crystal; symmetry; case; functional; result
GdDyS2Cl2; Pmm2; -; r2SCAN+rVV10 shifted to the HSE06 gap; "na(589 nm) 2.18; refractive index for 589 nm light polarised parallel to the b-axis 2.30; refractive index along the c axis at 589 nm 2.08"
TiAl3-type Pd3Tl; I4/mmm; -; r²SCAN; "400–700 nm absorption cross section per volume of a sphere in water in the small-particle limit 20 μm²/μm³; 700–1350 nm absorption cross section per volume of a sphere in water in the small-particle limit 5.0 μm²/μm³"
Y3Ge2S; Immm; -; r²SCAN; "λ_dip (reflectance) 450 nm; dip reflectivity R_dip 30 %"
BaSb; P-6m2; -; r2SCAN+rVV10 shifted to the HSE06 gap; "long-wavelength refractive index 3.15; electronic dielectric constant 9.94; long-wavelength refractive-index anisotropy 1.410; double refraction for 589 nm light 0.273; lowest photon energy with direct absorption coefficient α_dir ≥ 1 μm⁻¹ 1.55 eV; theoretical offset of the absorption onset above the band gap 0.92 eV"
C14H15N5O6; Pc; -; r2SCAN+rVV10; average volume per atom 9.5 Å^3/atom
Cs2CrTiS4; Fddd; -; HSE06; theoretical energy band gap 1.67 eV
Rb2NaTiBr6; C2/m; -; r2SCAN+U+rVV10; E_form -1.76 eV atom⁻¹
AlCrGeO6; P42nm; -; r2SCAN+U; "number of 3p electrons per aluminum atom in filled states 0.6; mean energy of the filled aluminum 3p states measured from the Fermi level -4.64 eV; number of 3d electrons per chromium atom in filled states 3.9; mean energy of the filled chromium 3d states measured from the Fermi level -3.83 eV; number of 4s electrons per germanium atom in filled states 0.6; mean energy of the filled germanium 4s states measured from the Fermi level -8.25 eV"
Y3Rh2Ga3; Cmcm; -; r²SCAN; E_form -0.87 eV atom⁻¹
Ta3Se4S2; P3m1; -; r2SCAN+rVV10; Fermi-level DOS including spin-orbit effects 0.49 per eV per atom
Y2Ir2Ga; Immm; -; r²SCAN; "imaginary part of the interband dielectric function at 3 eV 16; imaginary part of the interband dielectric function at 5 eV 6.8"
cubic antiperovskite Ba3SnN; -; -; r2SCAN+rVV10; "⟨V_Bader⟩(Ba) 29.5 Å³; ⟨V_Bader⟩(Sn) 58.8 Å³; ⟨V_Bader⟩(N) 19.1 Å³"
NaMn(CO3)(PO4); P21; -; r2SCAN+U; "hole effective mass along the b axis 2.5 m_e; hole effective mass mh* at 29° to the [10−1] axis 21 m_e; hole effective mass mh* at 2° to the [101] axis 40 m_e"
ScHf5Rh6; Cmmm; -; r²SCAN; "number of 3d electrons per scandium atom in filled states 1.7; mean energy of the filled scandium 3d states measured from the Fermi level -2.88 eV; number of 5d electrons per hafnium atom in filled states 2.8; mean energy of the filled hafnium 5d states measured from the Fermi level -3.33 eV; number of 4d electrons per rhodium atom in filled states 8.3; mean energy of the filled rhodium 4d states measured from the Fermi level -3.40 eV"
Ba3Sr2Ca2In4; P-3m1; -; r²SCAN; total magnetic moment per atom 0.00 μB per atom
PtGeSe3; C2/m; -; r2SCAN+rVV10; average volume per atom 24.7 Å^3/atom
Li4Y3UTe8; R-3m; -; r2SCAN+rVV10; "⟨V_Bader⟩(Li) 4.3 Å³; ⟨V_Bader⟩(Y) 16.4 Å³; ⟨V_Bader⟩(U) 23.6 Å³; ⟨V_Bader⟩(Te) 46.3 Å³"
Mg2Ir5SnB2; P4/mbm; -; r²SCAN; "number of 2p electrons per boron atom in filled states 2.6; mean energy of the filled boron 2p states measured from the Fermi level -5.48 eV"
Mg7Al; I4/mmm; -; r²SCAN; average volume per atom 21.6 Å^3/atom
TaNbIr2; P4/mmm; -; r²SCAN; average volume per atom 15.8 Å^3/atom
Ba2CdBiP; P21/m; -; r2SCAN+rVV10; "Cd–P nearest-neighbor distance 2.47 Å; Cd–Bi nearest-neighbor distance 2.90 Å; Ba–P nearest-neighbor distance 3.06 Å"
Mg3Sn2; R-3c; -; r²SCAN; "imaginary part of the interband dielectric function at 0.5 eV 1.1; imaginary part of the interband dielectric function at 0.75 eV 1.0; imaginary part of the interband dielectric function at 1 eV 6.8; imaginary part of the interband dielectric function at 1.25 eV 34; imaginary part of the interband dielectric function at 1.5 eV 18; imaginary part of the interband dielectric function at 2 eV 14"
La3Mg2Sn4; C2/m; -; r²SCAN; "single-crystal elastic constant C44 30.7 GPa; single-crystal elastic constant C55 24.0 GPa; single-crystal elastic constant C66 50.5 GPa; single-crystal elastic constant C15 3.2 GPa; single-crystal elastic constant C25 2.9 GPa; single-crystal elastic constant C35 -7.4 GPa"
NiRu3P8; P2/m; 99Ru Mössbauer parameters; r²SCAN; site-averaged isomer shift δIS (rel. to Ru metal) -0.24 mm/s